DFT results

gadolinium oxyselenide (Gd2O2Se) (P-3m1); DFT-r2SCAN; phonon cutoff frequency: 544 cm⁻¹; highest LO phonon frequency at Γ: 530 cm⁻¹; phonon band center: 238 cm⁻¹; Debye temperature from the mean phonon frequency: 457 K; width of the largest phonon bandgap: 56 cm⁻¹; zero-point energy: 44.3 meV per atom
aluminum orthotantalate (AlTaO4) (C2/m); DFT-r2SCAN; frequency ω of the strongest infrared-active mode: 493 cm⁻¹; band strength A of the most intense IR absorption: 1259 km/mol; total infrared intensity: 6534 km/mol; highest polar longitudinal optical phonon frequency: 1054 cm⁻¹
TaSbO4 (Pnna), Sb 3d core level, reference: antimony, in space group 166; DFT-r2SCAN; binding energy EB (E_VBM = 0): 528.63 eV; core-level shift: 0.43 eV; initial-state component of the XPS chemical shift: -1.23 eV; screening contribution to the core-level shift: 1.66 eV
KAuSe (Cmcm); r2SCAN+rVV10; phonon cutoff frequency: 246 cm⁻¹; highest LO phonon frequency at Γ: 246 cm⁻¹